{"compound": "F6 Ni1 Zr1", "space_group": "Fm3̄m", "method": "r2SCAN+U", "formation energy [eV/atom]": -3.38}
{"compound": "Ca4 In3 Pd1", "space_group": "P4/mmm", "method": "r²SCAN", "formation energy [eV/atom]": -0.58}
{"compound": "Ce1 Na4 O4", "space_group": "C2/m", "method": "r²SCAN", "formation energy [eV/atom]": -2.22}
{"compound": "Ca3 Ir4 Si4", "space_group": "I4̄3m", "method": "r²SCAN", "formation energy [eV/atom]": -0.97}
{"compound": "Sr2MgSn", "space_group": "Fm-3m", "method": "r²SCAN", "formation energy [eV/atom]": -0.45}
{"compound": "As3 Ba2 Cu1 Pt4", "space_group": "P4̄m2", "method": "r²SCAN", "formation energy [eV/atom]": -0.76}
{"compound": "Fe2 Ga2 Ir1 Ru1 Ti2", "space_group": "P4̄m2", "method": "r²SCAN", "formation energy [eV/atom]": -0.52}
{"compound": "Ag1 S4 Sn2 Y1", "space_group": "P2/m", "method": "r²SCAN", "formation energy [eV/atom]": -0.91}
{"compound": "Ga9 Ge11 Y12", "space_group": "Amm2", "method": "r²SCAN", "formation energy [eV/atom]": -0.81}
{"compound": "Ag2 Br2 Se1 Zn1", "space_group": "Cmc2₁", "method": "r2SCAN+rVV10", "formation energy [eV/atom]": -0.50}
{"compound": "Al1 Ni1 Y4", "space_group": "P2₁/m", "method": "r²SCAN", "formation energy [eV/atom]": -0.23}
{"compound": "Ga1 H2 O6 Pu1", "space_group": "P1̄", "method": "r²SCAN", "formation energy [eV/atom]": -1.81}